Simulation summary

Calculations on oxygen adsorbed on Cu(100) at a coverage of 0.25 monolayer with r²SCAN+rVV10 (remark: the added element's arrangement is assumed) yield a d-band centroid of outermost-layer Cu measured from the Fermi level of -2.58 eV.
With r²SCAN+rVV10, we obtain for Cu/W(110) surface alloy with 0.25 ML Cu in the top layer (remark: the added element's arrangement is assumed) a d-band centroid of outermost-layer Cu measured from the Fermi level of -2.79 eV and a d-band centroid of outermost-layer W measured from the Fermi level of 0.02 eV.
Calculations on Mo(110) with a 1 ML pseudomorphic Cu cap with r²SCAN+rVV10 (remark: the added element's arrangement is assumed) yield a d-band centroid of outermost-layer Cu measured from the Fermi level of -2.47 eV.